PET-OMAD-S (machine-learned potential) run on Ti8AgPdZn2 (space group I4/mmm) finished: atomic volume = 15.9 Å³ per atom